crystal, space group, theory, energy relative to the I-4 structure [meV/atom]
defect stannite In₂ZnSe₄, I-42m, GGA-PBE, 0.88